First-principles data

β-Ga2O3 (C2/m), Be on Ga's site, charge 0, spin 1/2, on the Ga site with 4 O at a mean 1.84 Å, about Cs symmetry, nucleus: Be with 3 O at 1.60 to 1.65 Å, part of the defect, 1.98 Å from the atom with the most spin by HSE06 -> ⁹Be hyperfine tensor principal value of least absolute size 0.04 MHz, ⁹Be hyperfine eigenvalue with the intermediate magnitude 3.07 MHz, largest-magnitude principal ⁹Be hyperfine value 3.11 MHz